r²SCAN+rVV10 predicts that InCrSe3 [P21/m] has a shortest Cr–Se distance of 2.53 Å and a shortest In–Se distance of 2.57 Å.

r²SCAN+rVV10 gives KCeAgTe3 [P21/m] a shortest Ag–Te distance of 2.82 Å, a shortest Ce–Te distance of 3.03 Å and a shortest K–Te distance of 3.53 Å.

r2SCAN meta-GGA predicts that Ba4 O9 Ta2 [C2/c] has a shortest Ta–O distance of 1.88 Å and a shortest Ba–O distance of 2.57 Å.

r2SCAN meta-GGA predicts that Ni3 Pd4 Ta2 [C2/m] has a shortest Ta–Ni distance of 2.59 Å, a shortest Ni–Pd distance of 2.61 Å and a nearest-neighbour spacing d(Pd–Pd) of 2.67 Å.

r²SCAN+rVV10 gives Ba3 Bi2 Ge2 [Immm] a nearest-neighbour spacing d(Ge–Ge) of 2.56 Å, a shortest Ge–Bi distance of 2.97 Å, a shortest Ba–Ge distance of 3.38 Å and a shortest Ba–Bi distance of 3.67 Å.

r2SCAN meta-GGA predicts that Bi1 C1 Y2 [P6₃/mmc] has a shortest Y–C distance of 2.50 Å and a shortest Y–Bi distance of 3.32 Å.

r²SCAN+U gives Ce1 K1 O2 [R3̄m] a shortest Ce–O distance of 2.43 Å and a shortest K–O distance of 2.85 Å.

r2SCAN meta-GGA gives Ac2 O6 Se1 [Fm3̄m] a shortest Se–O distance of 1.80 Å and a shortest Ac–O distance of 2.78 Å.

r²SCAN+rVV10 predicts that SrAu2Bi [Fm-3m] has a shortest Au–Bi distance of 3.16 Å and a shortest Sr–Au distance of 3.16 Å.

r²SCAN+rVV10 gives C5H6CdCl3N3O2 [C2/c] a shortest Cd–Cl distance of 2.50 Å.

r2SCAN meta-GGA gives Ag3 In1 Mg4 [P4/mmm] a shortest Mg–Ag distance of 2.86 Å and a shortest Mg–In distance of 2.97 Å.

r2SCAN meta-GGA gives Ga2 Mg1 Zn4 [P1̄] a nearest-neighbour spacing d(Zn–Zn) of 2.55 Å, a shortest Zn–Ga distance of 2.56 Å and a shortest Mg–Ga distance of 2.69 Å.

r2SCAN meta-GGA gives Ag2NiGeS4 [P1] a shortest Ge–S distance of 2.24 Å, a shortest Ni–S distance of 2.25 Å and a shortest Ag–S distance of 2.53 Å.

r2SCAN meta-GGA gives N6 Na3 Np1 Th2 [C2/m] a shortest Np–N distance of 2.14 Å, a shortest Th–N distance of 2.43 Å and a shortest Na–N distance of 2.56 Å.

r2SCAN meta-GGA gives VRh4Zn2Ge [P4/mmm] a shortest Rh–Ge distance of 2.58 Å, a shortest Rh–Zn distance of 2.58 Å and a shortest V–Rh distance of 2.61 Å.

r²SCAN+rVV10 gives Mo1 S2 Se2 W1 [P6̄m2] a shortest Mo–S distance of 2.42 Å and a shortest W–Se distance of 2.52 Å.

r2SCAN meta-GGA gives Hf6 In1 Zn5 [Immm] a shortest Hf–Zn distance of 2.82 Å and a shortest Hf–In distance of 2.96 Å.

r²SCAN+rVV10 gives C₁₆H₂₂N₈NiO₁₀ [P1̄] a shortest O–H distance of 0.98 Å, a shortest C–H distance of 1.08 Å, a shortest C–O distance of 1.26 Å, a nearest-neighbour spacing d(N–N) of 1.28 Å, a shortest C–N distance of 1.32 Å and a nearest-neighbour spacing d(C–C) of 1.38 Å.

r²SCAN+U predicts that Ac2 Fe1 O7 Sb1 [Imma] has a shortest Sb–O distance of 2.00 Å, a shortest Fe–O distance of 2.06 Å and a shortest Ac–O distance of 2.33 Å.

r²SCAN+rVV10 gives C₃H₇N₃O₄S [P2₁/c] a shortest H–N distance of 1.01 Å, a shortest C–H distance of 1.08 Å, a shortest C–N distance of 1.32 Å, a shortest O–N distance of 1.40 Å and a shortest O–S distance of 1.45 Å.

r2SCAN meta-GGA gives Al1 Ga2 Rh5 [Pbam] a shortest Rh–Al distance of 2.44 Å and a shortest Rh–Ga distance of 2.54 Å.

r2SCAN meta-GGA predicts that Ga1 Ni2 Zn2 [C2/m] has a shortest Ni–Ga distance of 2.45 Å and a nearest-neighbour spacing d(Zn–Zn) of 2.46 Å.

r2SCAN meta-GGA gives Hf3NiPd3As4 [Pm] a shortest Ni–As distance of 2.40 Å, a shortest Pd–As distance of 2.45 Å and a shortest Hf–As distance of 2.63 Å.

r2SCAN meta-GGA gives PuAu2Zn [R-3m] a shortest Au–Zn distance of 2.65 Å and a shortest Pu–Au distance of 3.00 Å.

r²SCAN+U+rVV10 gives Bi1 I8 Mn2 [C2/m] a shortest Mn–I distance of 2.68 Å and a shortest Bi–I distance of 3.08 Å.

r2SCAN meta-GGA predicts that Ba2 O6 Tc1 Zr1 [Fm3̄m] has a shortest Tc–O distance of 2.02 Å, a shortest Zr–O distance of 2.10 Å and a shortest Ba–O distance of 2.91 Å.

r²SCAN+rVV10 predicts that Br2 Cd1 O2 Sn2 [C2/m] has a shortest Sn–O distance of 2.16 Å, a shortest Cd–O distance of 2.27 Å and a shortest Cd–Br distance of 2.76 Å.

r²SCAN+rVV10 gives Ag1 Br6 Pd2 [C2/c] a shortest Pd–Br distance of 2.45 Å and a shortest Ag–Br distance of 2.62 Å.

r2SCAN meta-GGA gives Ga1 Li4 O8 Rh3 [R3̄m] a shortest Ga–O distance of 2.00 Å, a shortest Rh–O distance of 2.05 Å and a shortest Li–O distance of 2.14 Å.

r2SCAN meta-GGA gives Ni5Si2 [Cccm] a shortest Ni–Si distance of 2.25 Å.

r²SCAN+rVV10 predicts that C₈H₁₃ClN₄O₃ [C2] has a shortest H–N distance of 1.02 Å, a shortest C–H distance of 1.08 Å, a shortest C–O distance of 1.23 Å, a nearest-neighbour spacing d(C–C) of 1.36 Å and a shortest H–Cl distance of 2.08 Å.

r²SCAN+rVV10 predicts that CsCu2AtCl2 [P21/m] has a shortest Cu–Cl distance of 2.36 Å, a shortest Cu–At distance of 2.74 Å and a shortest Cs–Cl distance of 3.41 Å.